DFT results

LAK on r²SCAN geometries predicts that an O atom (bonded to 2 In and 1 Ga at 1.87 to 2.17 Å) in a-InGaZnO<sub>4</sub> at a low density of 5.53 g/cm³ (sample 4, generated by quenching, no defect introduced) (remark: such values missed their lab check; a learned potential made the glass) has a NQCC C_Q for ¹⁷O of 2.93 MHz.